Computed values

When AsAuKRb (space group P2₁/m) (-2.25% biaxial strain in the (010) plane) is calculated with optB88-vdW, the strain energy Es is 4.787 meV per atom and the average of the two in-plane principal stresses (tension taken as positive) is -1.113 GPa.
We ran PET-OMAD-S (machine-learned potential) on Cu₂GeSTe₃Zn (space group Cm) (+1.2% uniaxial strain along [010]) and found that its strain energy Es is 0.791 meV per atom and its axial stress under uniaxial loading (tensile positive) is 0.843 GPa.
When zircon-type O₄VY (-3% biaxial strain in the (001) plane) is calculated with CHGNet 0.3.0 (machine-learned potential), the strain energy Es is 16.01 meV per atom and the average of the two in-plane principal stresses (tension taken as positive) is -6.434 GPa.
When CsF₆GeLi (space group P312) (-1.5% biaxial strain in the (0001) plane) is calculated with r2SCAN, the strain energy Es is 1.306 meV per atom and the average of the two in-plane principal stresses (tension taken as positive) is -0.860 GPa.
When 33R-CSi (+1% biaxial strain in the (11-20) plane) is calculated with PET-OMat-S (machine-learned potential), the strain energy Es is 3.353 meV per atom and the average of the two in-plane principal stresses (tension taken as positive) is 5.098 GPa.
We ran rVV10 on GeMgO₃ (space group P2₁/m) (+3.6% biaxial strain in the (001) plane, other dimensions held) and found that its strain energy Es is 25.48 meV per atom and its average of the two in-plane principal stresses (tension taken as positive) is 8.434 GPa.
We ran PBEsol on CdHg4SeTe4 (space group R3m) (+1.5% biaxial strain in the (11-20) plane) and found that its strain energy Es is 3.003 meV per atom and its average of the two in-plane principal stresses (tension taken as positive) is 0.975 GPa.
When ordered PtI₀.₅Br₁.₅ (space group P1) (-2% biaxial strain in the (001) plane) is calculated with PBEsol, the strain energy Es is 1.489 meV per atom and the average of the two in-plane principal stresses (tension taken as positive) is -0.439 GPa.
We ran non-SCC DFTB (tight binding) on gamma-N₄Si₃ (+3% biaxial strain in the (111) plane) and found that its strain energy Es is 20.91 meV per atom and its average of the two in-plane principal stresses (tension taken as positive) is 11.48 GPa.
When full-Heusler AuBa₂Sb (+3% biaxial strain in the (001) plane) is calculated with LDA, the strain energy Es is 13.75 meV per atom and the average of the two in-plane principal stresses (tension taken as positive) is 2.305 GPa.
When delafossite CuInO₂ (+1.5% uniaxial strain along [11-20], other dimensions held) is calculated with AM05, the strain energy Es is 1.511 meV per atom and the axial stress under uniaxial loading (tensile positive) is 2.512 GPa.
We ran PET-OMAD-S (machine-learned potential) on γ-CMo (+2% biaxial strain in the (0001) plane) and found that its strain energy Es is 15.71 meV per atom and its average of the two in-plane principal stresses (tension taken as positive) is 12.08 GPa.